DFT results

With LAK on r²SCAN geometries, we obtain for an H atom (neighbours Ga at 1.60 Å (which has 3 O), Ga at 2.12 Å (4 O); nearest O at 2.47 and 2.63 Å) at an O vacancy holding one H (charge -1; as H on metal; the missing O was bonded to 2 In and 1 Ga; nearest metals Ga at 2.1 Å, Ga at 2.3 Å, In at 2.6 Å, In at 2.8 Å and In at 3.5 Å) in non-crystalline InGaZnO₄ (remark: such values missed their lab check, which had only other elements; a learned potential made the glass; it may ionize in a larger cell; metals trap two of the electrons, and in HSE06 such forms are almost never as stable as charge +1) a ²H quadrupole coupling constant C_Q of 0.076 MHz and an asymmetry ηQ of the quadrupole coupling tensor of 0.09.
With optB88-vdW//rev-vdW-DF2, we obtain for Si2H6 adsorbed on Si-terminated tetragonal WSi2(112) (remark: the same calculation in rev-vdW-DF2 missed its lab check) an adsorption energy (negative values indicate binding) of -0.46 eV and a formation energy (reference species: SiH₄(g), H₂(g)) of -0.33 eV.
With r2SCAN, we obtain for interstitial Cl in Ru2Al3 in I4/mmm (most stable site, Cl next to 2 Al and 4 Ru) a Cl LVM energy (lowest of 3 modes, fixed host) of 43 meV, an energy quantum of the second-highest of the three localised chlorine vibrations with the host held fixed of 45 meV and a highest Cl vibrational frequency ħω in the rigid-lattice approximation of 48 meV.
Calculations on the elementary step cyclo[C(CHC)CHCCHCHCH]* + O* -> cyclo[C(CHC)CCCHCHCH]* + OH* on the Ru(10-11) surface with r²SCAN+rVV10//rev-vdW-DF2 (remark: the same calculation in rev-vdW-DF2 missed its lab check; the barrier may be too low, as DFT didn't follow the whole path) yield a ΔE‡ from the separately adsorbed reactants of 1.76 eV.
With rev-vdW-DF2, we obtain for CH₄ adsorbed on the Mo(110) surface precovered with 7.1 × 10^14 CH₃/cm² (lateral cell area: 1.12 nm²) an adsorbate net charge from Bader charge analysis of -0.02 e, an adsorbate-induced work function change of -0.06 eV and a largest harmonic frequency of the adsorbed species of 3051 cm-1.
Calculations on the reaction [C2H3O2]* + HfCp(NMe2)3 → NMe2* + [C2H3O2]Hf(C5H5)(NMe2)2 (HfCp(NMe2)3 = (cyclopentadienyl)tris(dimethylamido)hafnium) at a full inhibitor layer of acetic acid (bound by AcOH + NH2* → C2H3O2* + NH3; 4.3 per nm²) on amorphous Si3N4 with 4.3 NH2 and 4.3 NH per nm² (1.16 nm² cell, gas at 10 Pa) with transition-state theory on r²SCAN+rVV10 (remark: not checked against measurements; a higher saddle may lie on the way; its edge-sharing tetrahedra may be unusually reactive; one patch of a glass that a learned potential made; the slab has a lower form; with estimated vibrations) yield a log10(ν / s⁻¹) of the reaction out of the adsorbed state at 250 °C of 11.0 and a log10 of the surface reaction rate constant relative to the adsorbed state, k in s⁻¹, T = 250 °C of -20.6.
With transition-state theory on r²SCAN+rVV10, we obtain for MoOCl4 adsorbed on OH-functionalized 4H-SiC(0001) with one group on each top-layer Si atom (slab cell with a surface area of 0.98 nm²) (remark: not checked against measurements; an electron probably moves on adsorption; on the hexagonally stacked one of this polytype's two terraces) an Ea(molecular desorption, 250 °C) in the Arrhenius rate law of 0.47 eV, a log10 of the prefactor of molecular desorption in s⁻¹ at 250 °C of 16.7, a 150 °C rate constant for desorption as the intact molecule, as log10(k/s⁻¹) of 11.1, a 250 °C rate constant for desorption as the intact molecule, as log10(k/s⁻¹) of 12.2 and a 350 °C rate constant for desorption as the intact molecule, as log10(k/s⁻¹) of 12.9.
Calculations on interstitial H in amorphous In-Zn oxide (In:Zn = 1:3) (153-atom sample no. 4, Fermi level at the conduction band minimum, against ½H2) with HSE06 (relaxed in HSE06) (remark: a learned potential made the glass; the activation energy is too high, to judge by measurements; the highest saddle's energy is only estimated) yield a sum of the lowest formation energy and the long-range migration barrier, charge +1 of 0.22 eV.
Calculations on an O atom (in C2H6AlO3; bonded to 2 O) of the adsorbed product of the step O-AlMe2* + O3 → O-AlMe(CH2-OOOH)* (earlier: AlMe3 monomer binds at O-H and loses Me as CH4) on (101) face of alpha-cristobalite SiO₂ carrying 4.9 hydroxyls per square nanometre as single silanols (surface coverage 0.61 nm⁻²) with HSE06 ΔSCF on r²SCAN+rVV10 geometries (remark: its lab check passed, but had no case like this; the product may have lower forms; less sure, as electrons probably drifted into a level that the hole pulls down) yield an O 1s BE (vs. E_vac of the adsorbate-free surface, one-point calibration to experiment) of 540.61 eV and an O 1s binding energy shift relative to the substrate peak of 2.66 eV.
Calculations on the gas-phase dissociative electron attachment e⁻ + SiH2(py) → SiH(py)⁻ + H (py: pyridine) with B2GP-PLYP-D3(BJ)//ωB97X-D3(BJ) (remark: not checked against measurements) yield a thermodynamic threshold energy at 0 K of 2.34 eV.
Calculations on Ga on Al's site in alpha-Al2O3 in R-3c (charge +1, spin 1/2, about C1 symmetry, nucleus: Al with 6 O at 1.85 to 1.97 Å, 3.33 Å from the atom with the most spin) with PBEsol on HSE06 geometries (remark: the sign means little, as η is near 1) yield a ²⁷Al quadrupolar coupling constant of 1.80 MHz.
Calculations on OH⁻-induced splitting of Ge(OH)₃-SiH₃ (SiGe model cluster) at its Ge–Si bond under aqueous conditions (with 3 extra explicit water molecules and 1 M etchant, via an associative route) with LC-ωPBE-D3(BJ)/SMD//B3LYP-D4 (remark: this method missed its lab check) yield a relative Gibbs energy of the post-reaction complex (25 °C, separated reactants as zero) of -18.9 kJ/mol.
Calculations on a near-interface N DB (backed by 2 Si) in the SiO₂/Si₃N₄ stack (4.4 Å into the a-Si₃N₄ from interface 1) with HSE06 (remark: one site in one model; shallow levels aren't counted) yield an energetically favored charge state with the Fermi level at the top of the valence band of amorphous Si₃N₄ of 1 e and an equilibrium charge state at EF = EC in a-Si₃N₄ of -1 e.
Calculations on 3C-SiC (space group F-43m) with 0.926% of the Si atoms replaced by N (4.5×10²⁰ cm⁻³) (neutral dopant in a 3m configuration, repeated periodically, cell clamped at the dopant-free r2SCAN lattice, SO coupling ignored) with TASK on r²SCAN geometries (remark: not checked against measurements) yield a total magnetization per dopant atom of 1 μ_B, a magnetisation projected onto the N atom of 0.23 μ_B and a contribution of N's neighbours to the magnetic moment of 0.29 μ_B.
Calculations on an In atom (with a share of the trapped electrons; neighbours O at 2.10, 2.15, 2.15 and 2.18 Å; nearest metal In at 2.91 Å; 1.9 Å from the defect) at an O vacancy (charge 0; the missing O was bonded to 4 In; nearest metals In at 1.9 Å, In at 2.2 Å, In at 2.6 Å, In at 2.7 Å and Zn at 3.2 Å) in amorphous multicomponent oxide with In, Ga and Zn cations in a mole ratio of 2:1:1 with HSE06 on r²SCAN geometries (remark: such values missed their lab check, which had only other elements; a learned potential made the glass) yield a ¹¹⁵In nuclear quadrupole coupling constant (C_Q) of -211 MHz and an asymmetry ηQ of the quadrupole coupling tensor of 0.29.
With r2SCAN, we obtain for Si-doped tetragonal Hf₀.₅Zr₀.₅O₂ (P42/nmc) with 6.25% of the cation sites substituted (lattice-matched to the polar phase's (111) plane under +3% biaxial strain, own minimum-energy orientation, cation disorder from a single Hf₁₅Zr₁₅Si₂O₆₄ SQS) (remark: not checked against measurements; the tetragonal cell is distorted, and is tetragonal only on average) a min(apc, bpc, cpc) of 5.082 Å, an intermediate pseudocubic lattice parameter of 5.168 Å and a longest pseudocubic lattice parameter of 5.257 Å.
Calculations on the reaction Zn* + F* + HCOOH(g) → Zn(HCOO)* + HF(g) at a top Zn atom (originally bonded to 5 F) on ZnF2(110) (1.65 nm² cell) with RPBE//r²SCAN+rVV10 (remark: not checked against measurements) yield a reaction energy of the ligand's uptake of -0.02 eV.
Calculations on P42/nmc-phase HfO₂ whose cation sites are 12.5% La and whose O sites are 3.12% vacant, the vacancies compensating the dopant (no applied stress, one SQS realization with cell contents Hf₂₈La₄O₆₂) with r²SCAN+rVV10 (remark: this method missed its lab check; the tetragonal cell is distorted, and is tetragonal only on average; linear only in small fields; nearer to cubic than to tetragonal) yield a mean static dielectric constant at fixed strain of 33.7, a minimum principal static dielectric constant (clamped, constant strain) of 27.8, an intermediate principal static dielectric constant at constant strain of 28.1 and a highest principal static k value at fixed strain of 45.1.
With RPBE + a wind-force scattering model, we obtain for a single Al self-diffusion hop by the vacancy mechanism in Al₂Ti in Cmmm, No. 65 (Al(2b) → Al(4j) jump, 2.88 Å, fractional vector (0, -0.17, 0.5), a < b) (remark: the same calculation in r2SCAN missed its lab check; the scattering model may not suit this case; its sign is often wrong in transition metals) an electromigration wind-force coefficient K, Z*_wind × ρ, with j parallel to the jump vector (negative = force in the direction of electron flow) of -56 micro-ohm cm.
With RPBE//rev-vdW-DF2, we obtain for the reaction Ir(C2H4)2(acac)* + O* → Ir(C2H4)2* + CH3C(O)2CHC(CH3)O* on Ir(111) (acac: acetylacetonate) (remark: this method puts whole depositions too far uphill) a reaction energy E_rxn, non-interacting separate adsorbates of -0.69 eV.
With r²SCAN+rVV10, we obtain for Mg-substituted m-phase Hf₀.₅Zr₀.₅O₂ (P21/c) with a Mg cation fraction of 3.12% and a compensating O-vacancy fraction of 1.56% (lattice-matched to the polar phase's (001) plane under -2% biaxial strain, own minimum-energy orientation, cation disorder from a single Zr₁₆Hf₁₅MgO₆₃ SQS) a cell angle beta of 98.0 degrees, a cell volume normalised by the number of cation sites of 33.60 Å^3 and an average in-plane stress (positive = tensile, negative = compressive) of -9.7 GPa.
Calculations on gaseous Si(nBu)F3 (name: butyltrifluorosilane) with r²SCAN-D4//ωB97X-D3(BJ) (remark: not checked against measurements; the ion is at best metastable) yield a VDE (anion) of 1.73 eV.
Calculations on P on the Ga site in cubic gallium monoarsenide (charge +1, spin 1/2, about C3v symmetry, nucleus: As with 4 Ga at 2.45 to 2.47 Å, 4.0 Å from the atom with the most spin, mean of 3 alike) with PBEsol on HSE06 geometries yield a ⁷⁵As nuclear quadrupole coupling constant of 15.1 MHz and a site spin magnetisation (Voronoi-cell integration) of 0.007 electrons.
With optB88-vdW//rev-vdW-DF2, we obtain for Hdmap adsorbed on Ni/Si-terminated NiSi(010) (axes b < a < c) (Hdmap: 1-dimethylamino-2-propanol) (remark: the same calculation in rev-vdW-DF2 missed its lab check) an adsorption energy (negative values indicate binding) of -1.41 eV and a formation energy relative to CH₄(g), H₂O(g), NH₃(g) and H₂(g) of 3.07 eV.
With ωB97M-V//PBE0-D3(BJ), we obtain for the gas-phase reaction SiMeCl3 → SiMeCl2 + Cl a reaction enthalpy for bond cleavage at 298 K of 475.6 kJ/mol, a reaction Gibbs energy, ΔrG, at T = 298 K and p = 1 bar of 431 kJ/mol, a reaction Gibbs energy, ΔrG, at T = 500 K and p = 1 bar of 400 kJ/mol and a reaction Gibbs energy, ΔrG, at T = 700 K and p = 1 bar of 370 kJ/mol.
With RPBE ΔSCF on r²SCAN+rVV10 geometries, we obtain for a Cl atom (bonded to Al and 2 Ru of the surface) of reacted SiHCl3 (split into Cl2Si (on Ru), H (on Ru) and Cl (on Al and Ru)) on bare RuAl(110) (coverage 1.00 per nm²) (remark: not checked against measurements; other products may be lower) a Cl 2p3/2 core-electron binding energy shift (ΔCEBE) relative to Cl bound to Si in an isolated SiHCl₃ molecule once the adsorbate-free substrate's work function is added of -3.04 eV.
Calculations on polar orthorhombic (Pca21) ZrO2 with Ga on 6.25% of the cation sites and compensating vacancies on 1.56% of the O sites ((111) film at -1% biaxial strain, one quasi-random Zr30Ga2O63 cell) with LDA (remark: not checked against measurements; the polar phase is strongly distorted) yield an a lattice parameter of 5.184 Å, a cell length b of 5.004 Å and a c-axis length of 5.023 Å.
With r²SCAN+rVV10, we obtain for the band of the Si-H stretch of SiH bonded to three Si (2 modes per cell) at the reacting site before the step H* + H* → H2(g) (at two bonded surface atoms (Si-H and Si-H)) on (110)-oriented Si with H surface termination (A_cell = 1.3 nm²) an intensity-weighted band center in the harmonic approximation of 2143 cm-1, a Morse estimate of the anharmonic vibrational wave number of 2063 cm-1 and a harmonic vibrational frequency upon H-to-D isotopic substitution of 1541 cm-1.
Calculations on an O atom (bonded to 1 In and 2 Ga; 3.42 Å from the defect) (the lower in shift of 2 such) at interstitial H (charge +1; as a hydroxyl; nearest metals In at 2.6 Å, In at 2.7 Å, In at 2.7 Å, In at 3.0 Å and Ga at 3.0 Å) in non-crystalline In-Ga oxide of metal composition In:Ga = 1:1 with r2SCAN (remark: not checked against measurements; a learned potential made the glass; includes a lasting rearrangement of the glass; without the cell's charged background, about 0.2 eV higher per unit of positive charge; with the core hole its sign may differ) yield an O 1s binding energy shift without final-state effects, relative to the O average in the defect-free film of 0.03 eV and an initial-state O 1s core-level binding energy shift relative to the same atom in the defect-free structure of -0.12 eV.
Calculations on ZrO₂:Gd (Pca2₁, 6.25% cation-site substitution, 1.56% of O sites vacant for charge balance) (ε = 0% (biaxial), (111) film, Zr₃₀Gd₂O₆₃ SQS supercell, uniform P reversal, spacer and polar layers trading places) with HSE06 on r²SCAN+rVV10 geometries (remark: 4f levels left out) yield a computed bandgap (at the transition state) of 5.4 eV.
Calculations on moly disilicide (MoSi₂) in I4/mmm, No. 139 (C11b-type, [101] tensile loading, transverse and shear stresses relaxed) with r2SCAN yield a minimum eigenvalue of the acoustic tensor at 7.5% tensile strain of 121.6 GPa and a minimum eigenvalue of the acoustic tensor at 10% tensile strain of 94.0 GPa.
Calculations on the breakup of surface-bound CH₂NH into surface-bound CHNH and H fragments on (021)-oriented, Si-terminated C49 TiSi₂ (crystal axes chosen so that a < c < b) with RPBE//rev-vdW-DF2 (remark: not checked against measurements; the surface itself rearranges) yield a reaction energy E_rxn, non-interacting separate adsorbates of 0.09 eV.